DFT results

ωB97M-V/C-PCM//B3LYP-D4 run on aqueous cleavage of the Si-O bond of Si(OH)3-OPO(OH)2 (a cluster model of phosphosilicate glass) by OH⁻ with N(CH3)4⁺, 3 extra explicit H2O, [preassociated etchant] = 1 M, associative alternative to the lowest-energy path found (remark: this method missed its lab check) finished: Gibbs energy of activation at 25 °C taken as the largest increase from the reactants or any preceding minimum = 53.0 kJ mol⁻¹
hybrid DFT (HSE06) run on rutile tin(IV) oxide, pair made of Nb incorporated on the Sn sublattice and Al incorporated on the Sn sublattice, charge +1, spin 1/2, about Cs symmetry, nucleus: O with 1 Al at 1.93 Å and 2 Sn at 2.10 Å, 2.69 Å from the atom with the most spin, mean of 2 alike finished: net p-electron spin within the atom's projector augmented-wave sphere = 0.040 electrons
hybrid DFT (HSE06) run on substitutional Si on the C site near the interface of nitrided SiO₂ on 4H-SiC(112̄0), in 4H-SiC, 2.1 Å from interface 2, site coordinated by 4 Si (remark: one site in one model) finished: total spin moment in charge state +1 = 1 μ_B, minimum bond length at the Si atom (Si–Si bond), charge state +1 = 2.165 Å, atomic charge of Si in the intrinsic atomic orbital basis, charge state +1 = -0.16 e, largest local magnetic moment by Hirshfeld analysis, on Si, charge state +1 = 0.28 μ_B
r²SCAN+rVV10 run on wurtzite ZnO with 8.33% Be on the cation sublattice, (0001) film, +3% biaxial strain, Zn₄₄Be₄O₄₈ SQS cell, homogeneous polarization switching via the h-BN-like structure finished: mean anion displacement relative to the cations = 1.035 Å, Z* of an anion averaged over its travel = -2.08 e
HISS run on elemental silicon, pair made of a substitutional Ga impurity and a substitutional B impurity, M_tot = 0 μ_B at q = 0, M_tot = 1 μ_B at q = -1 (remark: the spin is unsure; this method missed its lab check) finished: trap level Et − Ev (-/0) = 0.46 eV, trap depth Ec − Et (-/0) = 0.96 eV
r²SCAN+rVV10//rev-vdW-DF2 run on the reaction AlH(CH3)2* → Al(CH3)2* + H* on Al/Sc-terminated Al3Sc(111) precovered with 8.6 Cl per nm², 1.16 nm² cell (remark: the same calculation in rev-vdW-DF2 missed its lab check on clean surfaces' barriers; the saddle has no imaginary mode on a rigid slab; the layer rearranges into a higher form than its reference, and a lower one may exist; it binds differently on the clean surface) finished: coverage-induced shift of the transition-state energy from its clean-surface value, both relative to the gas phase = 0.44 eV
r²SCAN + defect scattering theory run on orthorhombic rhodium monosilicide in Pnma, P on Si's site near Si on Rh's site (remark: not checked against measurements; only the initial slope, as a whole at.% may add far less) finished: average residual resistivity per at.% over crystal directions, dilute limit = 221 μΩ cm per at.%, specific residual resistivity along the a axis (dilute limit) = 501 μΩ cm per at.%, dρ_0,b/dc (c → 0) = 55.8 μΩ cm per at.%, residual resistivity increase per at.% of defects along [001], dilute limit = 106 μΩ cm per at.%
r²SCAN+rVV10 run on H_fcc/Ru(0001) at θ_H = 1, C atom (in C16H41HfN4, which has no bond to the surface; bonded to 2 H, N and C; C-N 1.46 Å, C-C 1.53 Å; one of 5 alike) of reacted Hf(NEt2)4 (turned into C16H41HfN4 (with H from the slab, with no bond to the surface)), adsorbed at a surface density of 0.63 × 10¹⁴ per cm² (remark: other products may be lower) finished: bond distance R(C–H) = 1.10 Å, perpendicular height above the outermost heavy atom of the adsorbate-free substrate = 5.4 Å
DFT (r2SCAN) run on a-InGaZnO (In:Ga:Zn = 2:3:1), In atom (bonded to 6 O; 2.98 Å from the defect) at interstitial H (charge +1; as a hydroxyl; nearest metals Zn at 2.3 Å, Zn at 2.4 Å, Ga at 2.4 Å, Ga at 2.5 Å and In at 3.0 Å) (remark: such values missed their lab check, which had only other elements; a learned potential made the glass) finished: ¹¹⁵In nuclear quadrupole coupling constant (C_Q) = 219 MHz, η (EFG) = 0.56
hybrid DFT (HSE06) run on alpha-quartz silicon(IV) oxide in P3₂21, pair made of S incorporated on the O sublattice and C incorporated on the O sublattice, charge +1, spin 1/2, about C1 symmetry, nucleus: S with 1 C at 1.76 Å and 2 Si at 2.18 to 2.27 Å, part of the defect, 1.76 Å from the atom with the most spin (remark: the isotropic part lacks core polarization) finished: isotropic hyperfine parameter a for ³³S = 29.0 MHz, dipolar part T of the ³³S hyperfine tensor (A∥ = A_iso + 2T) = 9.20 MHz
LAK on r²SCAN geometries run on a-In-Ga-O (cation ratio In:Ga = 2:1), O atom (bonded to 1 In and 2 Ga; 3.22 Å from the defect) at an O vacancy holding one H (charge +1; as H on metal; the missing O was bonded to 2 In and 1 Ga; nearest metals Ga at 1.9 Å, In at 2.1 Å, In at 2.4 Å, Ga at 3.0 Å and In at 3.1 Å) (remark: such values missed their lab check; a learned potential made the glass) finished: C_Q(¹⁷O) = 4.30 MHz
RPBE//rev-vdW-DF2 run on surface step Ir(acac)3* → Ir(acac)2* + acac* on a slab of Ir(111) carrying 3.7 preadsorbed CH₃ per nm², 1.61 nm² cell, acac: acetylacetonate (remark: any barrier to entering the layer is left out; DFT didn't follow the whole path) finished: transition-state energy referenced to the vapor-phase reactant = 4.95 eV
r²SCAN+rVV10//rev-vdW-DF2 run on the reaction CH2C(O)CCHCHC* → CHC(O)CCHCHC* + H* on Pt(111) (remark: the same calculation in rev-vdW-DF2 missed its lab check) finished: activation barrier relative to the adsorbed reactant = 0.72 eV
HSE06-D3//r²SCAN+rVV10 run on adsorption of RuO₄ on fluorinated anatase TiO₂(101) bearing 5.2 terminal and 5.2 bridging F per nm², non-dissociative adsorption, θ = 0.86 nm⁻² (remark: not checked against measurements) finished: adsorption energy (negative if bound) = -0.42 eV
HSE06 at r²SCAN's lattice run on aluminium nitride, pair made of the N self-interstitial and Ge incorporated on the Al sublattice, charge -2, Cs symmetry, local vibrational mode: the 2nd highest of 2 (remark: may lie within the host's longitudinal optical band) finished: harmonic wavenumber = 954 cm^-1
DFT (r2SCAN) run on a-Ga-Zn-O (cation ratio Ga:Zn = 1:2), O atom (bonded to 1 Ga and 2 Zn; 2.92 Å from the defect) at an O vacancy holding two H (charge 0; as two H on metals; the missing O was bonded to 1 Ga and 3 Zn; nearest metals Zn at 2.0 Å, Ga at 2.2 Å, Zn at 2.3 Å, Zn at 2.3 Å and Ga at 3.3 Å) (remark: such values missed their lab check; a learned potential made the glass) finished: C_Q(¹⁷O) = 4.38 MHz, η (EFG) = 0.57